Simulation summary

With r²SCAN+rVV10, we obtain for Rb2InGe4As7 (Cm) a rigidity modulus of 18 GPa and an E of 42 GPa.